{"compound": "SbPO4", "space_group": "Cmcm", "method": "r2SCAN+rVV10", "formation energy per atom [eV atom⁻¹]": -2.0}
{"compound": "Al2ZnW", "space_group": "I-4m2", "system": "at 5 GPa", "method": "PBEsol", "lowest zone-centre optic mode frequency (negative when imaginary) [cm⁻¹]": 144.3}